Within HSE06 ΔSCF on r2SCAN geometries, an In atom (with a share of the trapped electrons; neighbours O at 2.09, 2.14, 2.14 and 2.28 Å; nearest metal In at 3.08 Å; 1.81 Å from the defect) at an O vacancy with one H 3.8 Å away (charge -1; as H on metal; the missing O was bonded to 3 In; the metals nearest to the vacant site are In at 1.8 Å, In at 1.9 Å, In at 2.2 Å, In at 3.5 Å and In at 3.5 Å) in a-In₂O₃ (remark: not checked against measurements; a learned potential made the glass; it may ionize in a larger cell; metals trap two of the electrons, and in HSE06 such forms are almost never as stable as charge +1; without the cell's charged background, about 0.2 eV higher per unit of positive charge) is found to have an In 3d core-level binding energy shift relative to the In average in the defect-free film of -0.28 eV.

Within HSE06 ΔSCF on r2SCAN geometries, an In atom (with a share of the trapped electrons; neighbours O at 2.06, 2.12, 2.18 and 2.38 Å; nearest metal In at 2.71 Å; 3.91 Å from the defect) at interstitial H (charge -1; as a hydroxyl; nearest metals In at 2.4 Å, Ga at 2.6 Å, In at 2.6 Å, In at 2.7 Å and In at 2.8 Å) in amorphous In-Ga mixed oxide with a molar In-to-Ga ratio of 3:1 (remark: not checked against measurements; a learned potential made the glass; it may ionize in a larger cell; metals trap two of the electrons, and in HSE06 such forms are almost never as stable as charge +1; without the cell's charged background, about 0.2 eV higher per unit of positive charge) is found to have an In 3d core-level binding energy shift relative to the In average in the defect-free film of -0.96 eV.

A B_Ga-In_Ga pair in wurtzite GaN (charge 0, atom: In with 4 N at 2.10 to 2.14 Å, part of the defect) was studied in r2SCAN ΔSCF (remark: such values missed their lab check, which had only other elements), where its In 3d core-level binding energy shift relative to substitutional In on the Ga site in charge state 0 equals 0.06 eV, its initial-state In 3d binding-energy shift with respect to the In_Ga defect with charge 0 equals 0.07 eV and its final-state component of the In 3d CLS (vs. In_Ga with q = 0) equals -0.01 eV.

An In atom (with a share of the trapped electrons; neighbours O at 2.13, 2.24, 2.25, 2.26 and 2.31 Å; nearest metal In at 2.89 Å; 2.47 Å from the defect) at an O vacancy holding one H (charge -1; as H on metal; the missing O was bonded to 4 In; nearest metals In at 2.1 Å, In at 2.1 Å, In at 2.5 Å, In at 2.6 Å and In at 2.8 Å) in amorphous In-Ga-Zn-O (In:Ga:Zn = 3:1:1) was studied in HSE06 ΔSCF on r2SCAN geometries (remark: not checked against measurements; a learned potential made the glass; it may ionize in a larger cell; metals trap two of the electrons, and in HSE06 such forms are almost never as stable as charge +1; without the cell's charged background, about 0.2 eV higher per unit of positive charge), where its In 3d core-level binding energy shift relative to the In average in the defect-free film equals -0.47 eV.

An In atom (with a share of the trapped electrons; neighbours O at 2.12, 2.17, 2.19 and 2.29 Å; nearest metal In at 2.88 Å; 2.2 Å from the defect) at an O vacancy holding one H (charge -1; as H on metal; the missing O was bonded to 2 In and 1 Zn; nearest metals Zn at 1.9 Å, In at 2.1 Å, In at 2.2 Å, Zn at 2.6 Å and Zn at 2.9 Å) in amorphous In-Zn oxide (In:Zn = 1:3) was studied in LAK ΔSCF on r2SCAN geometries (remark: not checked against measurements; a learned potential made the glass; it may ionize in a larger cell; metals trap two of the electrons, and in HSE06 such forms are almost never as stable as charge +1; without the cell's charged background, about 0.2 eV higher per unit of positive charge), where its In 3d core-level binding energy shift relative to the In average in the defect-free film equals -0.67 eV.

Within LAK ΔSCF on r2SCAN geometries, the nearest metal to an H on metal at interstitial H (charge -1) in a-InGaZnO₄ (remark: not checked against measurements; a learned potential made the glass; without the cell's charged background, about 0.2 eV higher per unit of positive charge; some sites include a lasting rearrangement of the glass; most sites probably have a lower form) is found to have a mean In 3d core-level binding-energy shift over 17 In sites (relative to the In mean in the defect-free film) of -0.04 eV, a lowest In 3d binding energy shift among 17 In sites with respect to the In average in the defect-free film of -0.49 eV, an In 3d BE shift vs. the defect-free film's In mean (highest of 17 sites occupied by In) of 0.24 eV, a mean In 3d binding-energy shift of the 9 sites coordinated by 4 O and 1 H, referenced to the mean for In in the defect-free film of 0.04 eV and a mean Zn 2p core-level binding-energy shift over 31 Zn sites (relative to the Zn mean in the defect-free film) of -0.06 eV.

An In atom (with a share of the trapped electrons; neighbours O at 2.07, 2.17 and 2.18 Å; nearest metal In at 2.89 Å; 1.57 Å from the defect) at an O vacancy with one H 2.6 Å away (charge -1; as H on metal; the missing O was bonded to 2 In and 2 Zn; the metals nearest to the vacant site are In at 1.6 Å, In at 1.9 Å, Zn at 2.6 Å, Zn at 2.7 Å and Zn at 2.9 Å) in amorphous In-Ga-Zn-O (In:Ga:Zn = 5:1:6) was studied in r2SCAN ΔSCF (remark: not checked against measurements; a learned potential made the glass; it may ionize in a larger cell; metals trap two of the electrons, and in HSE06 such forms are almost never as stable as charge +1; without the cell's charged background, about 0.2 eV higher per unit of positive charge), where its In 3d core-level binding energy shift relative to the In average in the defect-free film equals -0.62 eV.

Within LAK ΔSCF on r2SCAN geometries, an In atom (neighbours O at 2.17, 2.18, 2.18, 2.20, 2.22 and 2.29 Å; nearest metal Zn at 3.15 Å) in amorphous In-Zn mixed oxide with a molar In-to-Zn ratio of 1:5 (quenched structure 4, no defects) (remark: not checked against measurements; a learned potential made the glass) is found to have an In 3d core-level binding energy shift relative to the In average in the defect-free film of -0.26 eV.

An In atom (neighbours O at 2.03, 2.12 and 2.19 Å; H at 1.78 Å; nearest metal Zn at 3.30 Å; 1.78 Å from the defect) at an O vacancy holding one H (charge +1; as H on metal; the missing O was bonded to 4 In; nearest metals In at 2.0 Å, In at 2.4 Å, In at 2.5 Å, In at 2.7 Å and Zn at 3.1 Å) in amorphous In-Zn mixed oxide with a molar In-to-Zn ratio of 5:1 was studied in LAK ΔSCF on r2SCAN geometries (remark: not checked against measurements; a learned potential made the glass; without the cell's charged background, about 0.2 eV higher per unit of positive charge), where its In 3d core-level binding energy shift relative to the In average in the defect-free film equals 0.45 eV.